Compound  Symmetry  Functional  Result
CdZn₂Te₃  Cmc2₁  bond-order (force field)  shear modulus (Hill average) 21.97 GPa; Young's modulus (Hill average) 57.51 GPa; Poisson's ratio (Hill average) 0.309; longitudinal speed of sound in a polycrystal 3.671 km/s; transverse speed of sound in a polycrystal 1.931 km/s; elastic Debye temperature 208.3 K
CaCo₂BP  I4mm  SevenNet-l3i5 (machine-learned potential)  shear modulus (Hill average) 41.92 GPa; Young's modulus (Hill average) 107.8 GPa; elastic constant C11 195.2 GPa; elastic constant C12 63.67 GPa; elastic constant C13 53.19 GPa; elastic constant C33 86.85 GPa
Al4B2As3Sb3  Cm  DFT (PBEsol)  shear modulus (Hill average) 43.13 GPa; Young's modulus (Hill average) 108.2 GPa; Poisson's ratio (Hill average) 0.254; Vickers hardness (empirical estimate) 6.513 GPa
Pd4Ni4Sn3Ge  Cm  MACE-MPA-0 (machine-learned potential)  shear modulus (Hill average) 30.37 GPa; Young's modulus (Hill average) 83.99 GPa; highest zone-centre vibration of the computed cell 235.1 cm⁻¹; energy of mixing from PdNiSn and PdNiGe in the P21/m structure 23.99 meV/atom; Poisson's ratio (Hill average) 0.383; longitudinal speed of sound in a polycrystal 4.058 km/s